r2SCAN meta-GGA run on CoCrS₃ (space group P2₁/m) finished: Co local moment = 0.15 μB, Cr local moment = 2.69 μB
r2SCAN+rVV10 run on Ba7PdBi2O2 (space group I4/mmm) finished: Pd local moment = 0.05 μB
r2SCAN+U run on Ba₂O₆PuTi (space group Fm3̄m) finished: Pu local moment = 3.53 μB
r2SCAN+rVV10 run on Cr₂SbSe₆Tl₃ (space group C2/m) finished: Cr local moment = 2.98 μB
r2SCAN meta-GGA run on CrNa₃Se₈V₃ (space group R3̄m) finished: Cr local moment = 2.99 μB, V local moment = 1.73 μB
r2SCAN meta-GGA run on IrMn₂RuSi₂Ti₂ (space group P4̄m2) finished: Ti local moment = -0.14 μB, Ru local moment = 0.11 μB, Ir local moment = 0.04 μB
r2SCAN meta-GGA run on CoNa₃O₈Tl₃ (space group R3̄m) finished: Co local moment = 0.91 μB
r2SCAN meta-GGA run on CoZn (space group P4/nmm) finished: Co local moment = 1.88 μB
r2SCAN meta-GGA run on CoCrIr₂ (space group Amm2) finished: Co local moment = 1.99 μB
r2SCAN+U run on NaEuCu2F8 (space group I422) finished: Eu local moment = 5.92 μB, Cu local moment = 0.79 μB, F local moment = 0.04 μB
r2SCAN+U+rVV10 run on Cl₆NiRbY (space group P312) finished: Ni local moment = 1.69 μB, Cl local moment = 0.04 μB
r2SCAN meta-GGA run on Ga₃Ni₁₂V (space group P4/mmm) finished: V local moment = -0.13 μB
r2SCAN+U run on AmCrF₆Li (space group P2₁/c) finished: Cr local moment = 2.74 μB, Am local moment = 5.91 μB
r2SCAN+U run on CrH₂Li₂O₁₀P₂V (space group P1̄) finished: Cr local moment = 2.47 μB, V local moment = 1.55 μB
r2SCAN meta-GGA run on CoHf₂Ir (space group P4/mmm) finished: Hf local moment = -0.03 μB, Co local moment = 1.67 μB, Ir local moment = 0.17 μB
r2SCAN+U run on PbInPuBr6 (space group P-31c) finished: Pu local moment = 4.82 μB
r2SCAN meta-GGA run on Fe₆GaZn₂ (space group C2/m) finished: Zn local moment = -0.09 μB, Ga local moment = -0.11 μB
r2SCAN meta-GGA run on Fe₃Ga₄Sc₂ (space group Fmmm) finished: Sc local moment = -0.44 μB, Ga local moment = -0.05 μB
r2SCAN+U run on K2UCl5 (space group Pnma) finished: U local moment = 2.73 μB
r2SCAN meta-GGA run on Sc4CoRh3 (space group P4/mmm) finished: Co local moment = 1.24 μB
r2SCAN+U run on F₆FeSr (space group P1̄) finished: Fe local moment = 3.28 μB
r2SCAN meta-GGA run on Rb3AcF7 (space group Cm) finished: Ac local moment = 0.06 μB
r2SCAN meta-GGA run on Fe₂Ni (space group C2/m) finished: Ni local moment = 0.85 μB
r2SCAN meta-GGA run on LiO₂Ru (space group Pnnm) finished: Ru local moment = 0.10 μB